First-principles data

Calculations on the Li$_2$ZrO$_3$(100) surface (space group Cmmm, orthorhombic) (6.3 Å film) with GGA-PBEsol yield an ionization potential (IP) of 4.4 eV. Calculations on FH₂K₂Rb (100) (space group No. 139) (t_film = 7.9 Å) with GGA-PBEsol yield an ionization potential (IP) of 3.2 eV. Calculations on the (101) surface of BaMg2Bi2 (space group I4/mmm) (17.6 Å film) with mBEEF yield an ionization potential (IP) of 4.5 eV. Calculations on the Cs$_2$Cd$_2$SnTe$_4$(010) surface (space group C2/m, monoclinic) (9.3 Å film) with r²SCAN yield an ionization potential (IP) of 4.1 eV. With HSE, we obtain for the (100) surface of Gd2S3-type Sc2O3 (space group Pnma) (5.6 Å film) an ionization potential (IP) of 7.7 eV. Calculations on the (001) face of lapieite (CuNiSbS$_3$) (12.1 Å film) with HSE yield an ionization potential (IP) of 5.7 eV. With GGA-PBEsol, we obtain for the RbZnInAs$_2$(100) surface (space group C2/m, monoclinic) (20.2 Å film) an ionization potential (IP) of 3.7 eV. Calculations on the ZnTiO$_3$(100) surface (space group P$\bar{1}$, triclinic) (9.9 Å film) with r2SCAN+D3(BJ) yield an ionization potential (IP) of 6.8 eV.